Calculated properties

Compound	Case	Functional	Remark	Result
amorphous indium-gallium oxide (1:5 In:Ga)	O atom (bonded to 2 In and 1 Ga at 1.93 to 2.25 Å), defect-free, quenched sample 3	r²SCAN	such values missed their lab check; a learned potential made the glass	¹⁷O QCC (C_Q) -2.58 MHz; electric field gradient asymmetry parameter 0.68
amorphous In-Ga-Zn-O (In:Ga:Zn = 3:1:1)	O atom (bonded to 3 In and 1 Zn; 3.68 Å from the defect) at an O vacancy with one H 3.9 Å away (charge +1; as H on metal; the missing O was bonded to 1 In and 3 Zn; the metals nearest to the vacant site are Zn at 2.0 Å, Zn at 2.1 Å, Zn at 2.4 Å, In at 2.5 Å and In at 3.0 Å)	HSE06 on r2SCAN geometries	such values missed their lab check; a learned potential made the glass	¹⁷O QCC (C_Q) 2.03 MHz
amorphous indium-gallium oxide (2:1 In:Ga)	O atom (neighbours Ga at 1.83 Å (which has 4 O), In at 2.10 Å (6 O), In at 2.40 Å (5 O); 2.37 Å from the defect) at interstitial H (charge -1; as H on metal; nearest metals In at 1.9 Å, In at 2.0 Å, In at 2.3 Å, Ga at 3.2 Å and In at 3.3 Å)	HSE06 on r2SCAN geometries	such values missed their lab check; a learned potential made the glass; usually not the lowest form at this charge	¹⁷O QCC (C_Q) 5.03 MHz; electric field gradient asymmetry parameter 0.61
amorphous In-Ga-Zn-O (In:Ga:Zn = 4:1:1)	O atom (bonded to 2 In and 1 Zn; 3.69 Å from the defect) at interstitial H (charge -1; as a hydroxyl; nearest metals In at 2.5 Å, In at 2.7 Å, In at 2.8 Å, In at 3.2 Å and In at 3.3 Å)	LAK on r2SCAN geometries	such values missed their lab check; a learned potential made the glass; metals trap two of the electrons, and in HSE06 such forms are almost never as stable as charge +1; includes a lasting rearrangement of the glass; the sign means little, as η is near 1	¹⁷O QCC (C_Q) -4.42 MHz
amorphous gallium-zinc oxide (2:1 Ga:Zn)	O atom (bonded to 1 Ga and 2 Zn; 3.54 Å from the defect) at an O vacancy (charge 0; the missing O was bonded to 2 Ga and 2 Zn; nearest metals Zn at 2.1 Å, Ga at 2.2 Å, Ga at 2.2 Å, Zn at 2.3 Å and Ga at 3.5 Å)	HSE06 on r2SCAN geometries	such values missed their lab check; a learned potential made the glass	¹⁷O QCC (C_Q) 5.46 MHz
amorphous indium-zinc oxide (5:1 In:Zn)	O atom (bonded to 4 In; 3.57 Å from the defect) at an O vacancy (charge +2; the missing O was bonded to 4 In; nearest metals In at 2.0 Å, In at 2.5 Å, In at 2.9 Å, In at 3.0 Å and Zn at 3.2 Å)	LAK on r2SCAN geometries	such values missed their lab check; a learned potential made the glass; includes a lasting rearrangement of the glass	¹⁷O QCC (C_Q) 1.05 MHz
amorphous In-Zn oxide (In:Zn = 2:1)	O atom (bonded to 2 In and 2 Zn; 3.16 Å from the defect) at an O vacancy holding two H (charge +2; as one H on metal and a hydroxyl; the missing O was bonded to 4 In; nearest metals In at 1.9 Å, In at 2.0 Å, In at 2.4 Å, In at 2.6 Å and In at 3.3 Å)	HSE06 on r2SCAN geometries	such values missed their lab check; a learned potential made the glass; includes a lasting rearrangement of the glass	¹⁷O QCC (C_Q) 2.65 MHz
amorphous In2O3	O atom (bonded to 3 In; 2.69 Å from the defect) at interstitial H (charge -1; as a hydroxyl; nearest metals In at 2.6 Å, In at 2.7 Å, In at 2.9 Å, In at 3.2 Å and In at 3.2 Å)	r²SCAN	such values missed their lab check; a learned potential made the glass; metals trap two of the electrons, and in HSE06 such forms are almost never as stable as charge +1; includes a lasting rearrangement of the glass	¹⁷O QCC (C_Q) 3.85 MHz; electric field gradient asymmetry parameter 0.80
amorphous In-Zn oxide (In:Zn = 1:3)	O atom (bonded to 4 Zn; 2.80 Å from the defect) at an O vacancy holding one H (charge +1; as H on metal; the missing O was bonded to 1 In and 3 Zn; nearest metals Zn at 1.8 Å, Zn at 2.0 Å, In at 2.4 Å, Zn at 2.5 Å and Zn at 3.0 Å)	HSE06 on r2SCAN geometries	such values missed their lab check; a learned potential made the glass; the sign means little, as η is near 1	¹⁷O QCC (C_Q) -1.47 MHz
amorphous Ga-Zn oxide (Ga:Zn = 1:2)	O atom (bonded to 1 Ga and 2 Zn; 3.36 Å from the defect) at an O vacancy (charge +2; the missing O was bonded to 3 Zn; nearest metals Zn at 2.1 Å, Zn at 2.7 Å, Zn at 2.7 Å, Ga at 3.2 Å and Zn at 3.3 Å)	LAK on r2SCAN geometries	such values missed their lab check; a learned potential made the glass; includes a lasting rearrangement of the glass	¹⁷O QCC (C_Q) 5.78 MHz
amorphous In-Zn oxide (In:Zn = 1:5)	O atom (bonded to 1 In and 3 Zn; 3.15 Å from the defect) at an O vacancy (charge +2; the missing O was bonded to 4 Zn; nearest metals Zn at 2.0 Å, Zn at 2.1 Å, Zn at 2.3 Å, Zn at 2.5 Å and Zn at 3.3 Å)	LAK on r2SCAN geometries	such values missed their lab check; a learned potential made the glass; includes a lasting rearrangement of the glass	¹⁷O QCC (C_Q) -1.91 MHz
amorphous gallium-zinc oxide (5:1 Ga:Zn)	O atom (bonded to 3 Ga; 3.08 Å from the defect) at interstitial H (charge -1; as H on metal; nearest metals Ga at 1.5 Å, Ga at 2.4 Å, Ga at 2.6 Å, Ga at 3.0 Å and Ga at 3.1 Å)	LAK on r2SCAN geometries	such values missed their lab check; a learned potential made the glass; usually not the lowest form at this charge	¹⁷O QCC (C_Q) 5.05 MHz
amorphous In-Ga-Zn-O (In:Ga:Zn = 1:4:1)	O atom (bonded to 2 In and 2 Ga; to 1 In and 2 Ga without the defect; 3.36 Å from the defect) at an O vacancy holding one H (charge -1; as H on metal; the missing O was bonded to 1 In and 2 Ga; nearest metals In at 1.8 Å, Ga at 1.8 Å, Ga at 2.4 Å, Ga at 3.2 Å and Ga at 3.3 Å)	HSE06 on r2SCAN geometries	such values missed their lab check; a learned potential made the glass; metals trap two of the electrons, and in HSE06 such forms are almost never as stable as charge +1	¹⁷O QCC (C_Q) 2.98 MHz
amorphous In-Ga-Zn oxide (In:Ga:Zn = 3:2:1)	O atom (bonded to 4 In at 2.16 to 2.24 Å), defect-free, quenched sample 7	r²SCAN	such values missed their lab check; a learned potential made the glass	¹⁷O QCC (C_Q) 1.14 MHz; electric field gradient asymmetry parameter 0.08
amorphous InGaZnO4 (cooled at 3 K/ps)	O atom (bonded to 2 In and 1 Ga; 2.82 Å from the defect) at an O vacancy holding one H (charge -1; as H on metal; the missing O was bonded to 3 Ga; nearest metals Ga at 1.7 Å, Ga at 2.0 Å, Ga at 2.2 Å, Ga at 3.0 Å and Zn at 3.3 Å)	r²SCAN	such values missed their lab check; a learned potential made the glass; metals trap two of the electrons, and in HSE06 such forms are almost never as stable as charge +1	¹⁷O QCC (C_Q) -4.36 MHz; electric field gradient asymmetry parameter 0.80
amorphous In-Ga-Zn-O (In:Ga:Zn = 2:1:3)	O atom (bonded to 1 In and 2 Zn; 2.86 Å from the defect) at interstitial H (charge -1; as H on metal; nearest metals Zn at 1.7 Å, In at 1.8 Å, Zn at 2.7 Å, Zn at 2.8 Å and Zn at 3.0 Å)	r²SCAN	such values missed their lab check; a learned potential made the glass; usually not the lowest form at this charge; includes a lasting rearrangement of the glass	¹⁷O QCC (C_Q) 3.69 MHz; electric field gradient asymmetry parameter 0.60